{"compound": "MgAu5Sb", "space_group": "P4/mmm, no. 123", "method": "DFT-r2SCAN", "DOS(EF) [per eV per atom]": 0.38}
{"compound": "Li3TaSeS3", "space_group": "R3m, no. 160", "method": "r2SCAN+rVV10", "n(Ta 5d) per atom summed over filled states": 3.8, "n(Se 4p) per atom summed over filled states": 4.7, "centroid of the occupied Se 4p PDOS (E_VBM = 0) [eV]": -0.97, "n(S 3p) per atom summed over filled states": 4.8, "centroid of the occupied S 3p PDOS (E_VBM = 0) [eV]": -1.53}
{"compound": "Mg3Zr5", "space_group": "Cmmm, no. 65", "method": "DFT-r2SCAN", "maximum ρλ over the transport axes [×10⁻¹⁶ Ω m²]": 24.5}
{"compound": "Y2AsS", "space_group": "R-3m, no. 166", "method": "DFT-r2SCAN", "mean Y Bader volume [Å^3]": 15.5, "mean As Bader volume [Å^3]": 32.2, "mean S Bader volume [Å^3]": 28.6}
{"compound": "Ba2FeSbS5", "space_group": "Pnma, no. 62", "method": "r2SCAN+rVV10", "bulk modulus B [GPa]": 34}
{"compound": "TaFe2Pt", "space_group": "I-4m2, no. 119", "method": "DFT-r2SCAN", "orbital-resolved DOS at EF for Ta 5d (eV⁻¹ per Ta atom)": 0.52, "orbital-resolved DOS at EF for Fe 3d (eV⁻¹ per Fe atom)": 0.83, "orbital-resolved DOS at EF for Pt 5d (eV⁻¹ per Pt atom)": 0.16}
{"compound": "AuIn6Bi2", "space_group": "P2/m, no. 10", "method": "r2SCAN+rVV10", "volume per atom [Å^3/atom]": 28.6}
{"compound": "Ca2(BO3)(OH)·H2O", "space_group": "P1", "method": "DFT-r2SCAN", "nearest-neighbour H–O distance [Å]": 0.96, "nearest-neighbour B–O distance [Å]": 1.37, "nearest-neighbour Ca–O distance [Å]": 2.25}